Calculated properties

- InGa2Se2 (R3m): r2SCAN volume 23.0 Å³ per atom
- Hf2Ru (P-3m1): HSE06 volume 18.4 Å³ per atom